Computed values

hcp Sn (space group P6₃/mmc, #194)
functional: GFN1-xTB (tight binding)
E − E(diamond structure): -1186 meV atom⁻¹